At the transition-state theory on optB88-vdW//r2SCAN+rVV10 (no better than guessing on published processes) level, the initial uptake of (1-ethyl-1,4-cyclohexadiene)(ethylbenzene)ruthenium with no inhibitor on bare Ru(0001) versus bare amorphous Al2O3 (precursor at 10 Pa) (remark: r2SCAN+rVV10 missed its lab check on sticking probabilities; first steps on ideal surfaces, not a film's selectivity; one patch of a glass that a learned potential made; this approach missed its lab check on selectivity; uptake on Ru(0001) may be too high; uptake on bare Al2O3 is rough) shows a log10 relative uptake rate of Ru(0001) with respect to the bare surface of Al2O3 at 150 °C of 0.0.